Calculated properties

formula  space group  system  method  result  expt.
CsY18N18 (cesium yttrium nitride)  Cmmm, orthorhombic  NM calculation  r²SCAN+rVV10  crystal density 5.29 g/cm3; cohesive energy per atom 6.36 eV atom⁻¹; N(E_F) 0.078 per eV per atom  -
CaCu3Ti4O12  Im-3  -  r²SCAN  crystal density 5.06 g/cm3; energy above the convex hull of competing phases 11 meV atom⁻¹; cohesive energy per atom 5.91 eV atom⁻¹  -
Zn5Ga16Si3As24  P2, monoclinic  -  r²SCAN  crystal density 5.15 g/cm3; energy above the convex hull of competing phases 25 meV atom⁻¹; cohesive energy per atom 3.19 eV atom⁻¹; N(E_F) 0.17 per eV per atom  -
antiperovskite PtCu3N  -  -  r²SCAN  crystal density 11.64 g/cm3; energy above the convex hull of competing phases 252 meV atom⁻¹; cohesive energy per atom 4.31 eV atom⁻¹; N(E_F) 0.25 per eV per atom  -
Ba2CaZrH2O4  P4/mbm  -  r²SCAN  crystal density 5.02 g/cm3; cohesive energy per atom 5.38 eV atom⁻¹  -
Co9Ge4B2  I-42m, tetragonal  -  r²SCAN  crystal density 8.73 g/cm3; energy above the convex hull of competing phases 25 meV atom⁻¹; cohesive energy per atom 4.80 eV atom⁻¹; N(E_F) 0.40 per eV per atom  -
NaHfTi2N4 (sodium hafnium titanium nitride)  R3m, rhombohedral  -  r²SCAN  crystal density 6.64 g/cm3; energy above the convex hull of competing phases 66 meV atom⁻¹; cohesive energy per atom 6.10 eV atom⁻¹; N(E_F) 0.30 per eV per atom  -
CaAgSnSbO6  R-3, rhombohedral  -  r²SCAN  crystal density 5.92 g/cm3; energy above the convex hull of competing phases 87 meV atom⁻¹; cohesive energy per atom 4.58 eV atom⁻¹  -
RhTaVO6 (rhodium tantalum vanadium oxide)  P4_2nm, tetragonal  -  r²SCAN+U  crystal density 7.42 g/cm3; energy above the convex hull of competing phases 7 meV atom⁻¹  -
Sn3O2F2  Pnma  -  r²SCAN+rVV10  crystal density 5.83 g/cm3; cohesive energy per atom 4.40 eV atom⁻¹  -
B2 IrAl  Pm-3m, cubic  -  r²SCAN  crystal density 13.58 g/cm3; energy above the convex hull of competing phases -130 meV atom⁻¹; cohesive energy per atom 6.39 eV atom⁻¹; N(E_F) 0.18 per eV per atom  density 13.709 g/cm³ (X-ray)
intermetallic Sr32RhSn16  Im-3m, cubic  -  r²SCAN  crystal density 3.91 g/cm3; energy above the convex hull of competing phases 52 meV atom⁻¹; cohesive energy per atom 3.04 eV atom⁻¹  -